Calculated properties

We ran r2SCAN with the gap of HSE06, with independent particles on ZnAlAsTe (space group Pmn21) and found that its maximum refractive index over all polarization directions at a wavelength of 633 nm is 3.09.
We ran r2SCAN with the gap of HSE06, with independent particles on ZnBeTe2 (space group Pna21) and found that its maximum refractive index over all polarization directions at a wavelength of 633 nm is 2.84.
We ran r2SCAN with the gap of HSE06, with independent particles on ZnBe3Te4 (space group Pmn21) and found that its maximum refractive index over all polarization directions at a wavelength of 633 nm is 2.80.